Crystal, Theory, Remark, Harmonic free energy of adsorption at 10 Pa and 200 °C [eV], Harmonic free energy of adsorption at 10 Pa and 300 °C [eV], Harmonic free energy of adsorption at 10 Pa and 400 °C [eV]
SiClF₃ adsorbed on Si-terminated IrSi(011) (axes b < a < c), rev-vdW-DF2, this method missed its lab check on binding energies, 0.85, 1.08, 1.30
adsorbed Al(CH₂CHCH₂)(N(CH₃)₂)2 on CoAl(110) (Al/Co termination), RPBE//rev-vdW-DF2, the same calculation in rev-vdW-DF2 missed its lab check on binding energies; the program warned about an electronic state, 0.60, 0.97, 1.34
TaCl₅ adsorbed on (101̄1)-oriented ε-TaN terminated by nitrogen atoms, optB88-vdW//rev-vdW-DF2, the same calculation in rev-vdW-DF2 missed its lab check on binding energies, -2.86, -2.59, -2.32
BH2OC(CH3)(CHC(CH3)(O)) adsorbed on Mo(110), rev-vdW-DF2, this method missed its lab check on binding energies, -1.99, -1.66, -1.34
SiCl3OCH(CH3)2 adsorbed on Si/Ti-terminated C54-TiSi2(131) (axes a < b < c), optB88-vdW//rev-vdW-DF2, the same calculation in rev-vdW-DF2 missed its lab check on binding energies, 0.05, 0.33, 0.61
CH3CH(CH3)CH3 adsorbed on N/Ti-terminated TiN(100), rev-vdW-DF2, this method missed its lab check on binding energies, 0.69, 0.90, 1.12
SiI4 adsorbed on Si-terminated TiSi(210) (axes b < c < a), rev-vdW-DF2, "this method missed its lab check on binding energies; an adsorbate has partly split; some starts fell apart, so it may be short-lived", -1.67, -1.42, -1.17
CH₃C(CH₂)CH₃ adsorbed on θ-CuAl₂(001) with Al termination, rev-vdW-DF2, this method missed its lab check on binding energies, 0.33, 0.60, 0.87